Calculated properties

crystal, space group, case, theory, result
Hg2ZnSSe2, Cm, "(010) surface, 8.5 Å film", DFT (PBE), avg. NN distance rNN 2.436 Å; slab thickness between the outermost nuclei 6.902 Å; closest atom–atom distance 2.291 Å
molybdenite (MoS₂), "P6₃/mmc, no. 194", "I replacing S (IS), 1-in-16 doping, with +1% equibiaxial strain parallel to (0001)", PBE+D3(BJ), substitution energy 1.89 eV
Be4Te3Se, P-43m, -, PBE+D3(BJ), harmonic mean of the directional hole effective masses 0.291 mₑ
Ni₂GeSi, "Pmc2₁, no. 26", "(010) facet, 16.9-Å-thick slab", revPBE, calculated bandgap 0.00 eV
body-centered cubic W, -, "substitutional Mo impurity (MoW), 12.5% Mo-doped", SCAN, density of states within about 0.4 eV of the Fermi energy 0.461 states/eV per atom
Al₃P₂As, "Cm, no. 8", -, PET-MAD-S 1.6+D3(BJ) (machine-learned potential), bulk modulus K 79 GPa
HfZrGe₂O₈, "C2, no. 5", "neutral O vacancy defect (VO) (site 2 of 2), supercell of 24 atoms", DFT (r2SCAN), max. displacement of host atoms 0.310 Å
Zr2CN, P4/nmm, "neutral C-on-N antisite, 32-atom cell, from the pure elements", DFT (PBEsol), E_f 1.98 eV
Ga₃AlN₃P, "Cm, no. 8", "(010) facet, 6.7-Å-thick slab", DFT (LDA), electron affinity 4.00 eV
Pb2TiSnO6, Pmm2, "neutral O vacancy (site 1 of 5), 30-atom cell", DFT (PBE), calculated largest eigenvalue gap in the neighborhood of the Fermi level 1.445 eV; calculated E_gap (HOMO-LUMO) 0.321 eV
InGaAlN₃, "P3m1, no. 156", "(112̄0) facet, 8.2-Å-thick slab", DFT (LDA), IP 5.52 eV
Ge₇Sn₃, "Imm2, no. 44", -, DFT (PBE), density of states within about 0.4 eV of the Fermi energy 0.085 states/eV per atom